DFT results

interstitial-type H defect near the interface of a monoclinic HfO2(001) layer on non-crystalline SiO2, 0.5 Å into the amorphous SiO2 from interface 2, bonded to 1 O at charge +1, bonded to 2 Hf at charge -1 | HISS (remark: one site in one model; the same calculation in HSE06 missed its lab check) | +1/-1 transition energy with respect to the valence-band top of monoclinic HfO2: 4.82 eV